At the DFT-PBEsol level, a nanosheet of NbS2 (+2% in-plane biaxial strain) shows an electronic density of states at the Fermi level N(E_F) of 0.961 states/eV per atom, an elastic strain energy of 10.96 meV per atom and a mean normal membrane stress (tension positive) of 2.799 N/m.
According to DFT (LDA), TlInNP [R3m] (at 6 gigapascals) has an electronic density of states at the Fermi level N(E_F) of 0.183 states/eV per atom.
According to optB86b-vdW, In2SbBi [P4mm] (at 1.5 gigapascals) has an electronic density of states at the Fermi level N(E_F) of 0.292 states/eV per atom.
According to DFT (LDA), Ge2Ga2Te5 [P-3m1] has an electronic density of states at the Fermi level N(E_F) of 0.423 states/eV per atom.
At the DFT (LDA) level, L11 NiCu (at 4 gigapascals) shows an electronic density of states at the Fermi level N(E_F) of 0.754 states/eV per atom and an avg. Fermi velocity v_F of 3.986 10⁵ m/s.
According to DFT (LDA), ZrN [F-43m] has an electronic density of states at the Fermi level N(E_F) of 0.350 states/eV per atom, an avg. Fermi velocity v_F of 6.640 10⁵ m/s and a total energy with respect to the NaCl-type structure of 453.3 meV per atom.
According to WC, PtNiCu2 [C2/m] (at 3 gigapascals) has an electronic density of states at the Fermi level N(E_F) of 0.581 states/eV per atom and an avg. Fermi velocity v_F of 4.630 10⁵ m/s.
At the DFT-PBEsol level, rock-salt CdTe ((001) plane strained biaxially by +0.5%) (remark: doubtful) shows an electronic density of states at the Fermi level N(E_F) of 0.496 states/eV per atom.
According to DFT-r2SCAN, BiInSb2Te6 [R3m] has an electronic density of states at the Fermi level N(E_F) of 0.011 states/eV per atom.
At the PW91 level, PbGe [F-43m] (at 4 gigapascals) shows an electronic density of states at the Fermi level N(E_F) of 0.146 states/eV per atom.
According to DFT-r2SCAN, Ba2BiVO6 [Pm] has an electronic density of states at the Fermi level N(E_F) of 0.205 states/eV per atom, a spin polarization near E_F of 73.44 % and a maximum local spin moment of 0.386 μB.
At the DFT (LDA) level, zinc-blende Sn0.5Ge0.5 (at 3 gigapascals) shows an electronic density of states at the Fermi level N(E_F) of 0.016 states/eV per atom.
According to r2SCAN+rVV10, NbSeTe [R3m] (in the MoSeTe lattice) has an electronic density of states at the Fermi level N(E_F) of 1.057 states/eV per atom and an avg. Fermi velocity v_F of 2.565 10⁵ m/s.
At the DFT-r2SCAN level, Zr2AlN MAX phase shows an electronic density of states at the Fermi level N(E_F) of 0.358 states/eV per atom.
At the DFT-PBE level, Fe2Cu2InAl [P-6m2] (at 10 gigapascals) shows an electronic density of states at the Fermi level N(E_F) of 0.985 states/eV per atom, a spin polarization near E_F of -64.36 % and a maximum local spin moment of 2.204 μB.
According to LDA (VWN), Pd4C [Pm-3m] has an electronic density of states at the Fermi level N(E_F) of 0.832 states/eV per atom.